DFT results

Within PBEsol, a neutral Y-on-Ir antisite (next to 3 Y and 6 Zn) in YIrZn [P31m] (27-atom cell) is found to have a density of electronic states g(E) within roughly 0.4 eV on either side of the Fermi level of 0.591 states/eV per atom.
Within HSE06, the neutral V_Co defect (4-fold site) in Co₅NiSe₈ [I4̄m2] (28-atom simulation cell) (remark: doubtful: the cells may be in different spin or electronic states, so their differences needn't come from the stated change) is found to have a density of electronic states g(E) within roughly 0.4 eV on either side of the Fermi level of 0.399 states/eV per atom.
Within SG4, the neutral V_Si defect (site 3 of 3) in ZrCoSi₃ [Cmmm] (50-atom simulation cell) is found to have a density of electronic states g(E) within roughly 0.4 eV on either side of the Fermi level of 0.392 states/eV per atom.
The Re_V defect in D022 vanadium trialuminide (1 out of 9) was studied in HISS, where its density of electronic states g(E) within roughly 0.4 eV on either side of the Fermi level equals 0.150 states/eV per atom.
Within PBEsol, Pd₃PtSi₈ [C2/m] (remark: doubtful: the k-mesh, or the interpolation on it, may be too coarse) is found to have a density of electronic states g(E) within roughly 0.4 eV on either side of the Fermi level of 0.327 states/eV per atom.
Within PBEsol, the I_Te defect (site 3 of 3) in Sc₅GeTe₅ [P1̄] (1 out of 15) is found to have a density of electronic states g(E) within roughly 0.4 eV on either side of the Fermi level of 0.341 states/eV per atom.
NbW4S10 [Cm] was studied in r²SCAN+D3(BJ), where its density of electronic states g(E) within roughly 0.4 eV on either side of the Fermi level equals 0.222 states/eV per atom.
TaWMo₂C₄ [P3m1] was studied in LDA, where its density of electronic states g(E) within roughly 0.4 eV on either side of the Fermi level equals 0.351 states/eV per atom.
The Ga_Sn defect (site 1 of 3) in ordered Sn₀.₁₈₇₅Si₀.₃₁₂₅Ge₀.₅ [Pm] (1 out of 6) was studied in PBEsol, where its density of electronic states g(E) within roughly 0.4 eV on either side of the Fermi level equals 0.112 states/eV per atom.
Ni₆Zn₂N [P4/mmm] was studied in r2SCAN, where its density of electronic states g(E) within roughly 0.4 eV on either side of the Fermi level equals 0.715 states/eV per atom.
A neutral Si-on-Cu antisite in AuCuSi2 [P2/m] (32-atom cell) was studied in HSE06, where its density of electronic states g(E) within roughly 0.4 eV on either side of the Fermi level equals 0.174 states/eV per atom.
Within BEEF-vdW, the neutral V_Mg defect (13-fold site) in Mg₃Ag₂Ga₄Al₂ [P3̄m1] (44-atom simulation cell) is found to have a density of electronic states g(E) within roughly 0.4 eV on either side of the Fermi level of 0.301 states/eV per atom.